{"formula": "monoclinic C6Cl2N2S4", "sg": "No. 14", "xc": "rVV10", "theoretical band gap E_g [eV]": 0.74}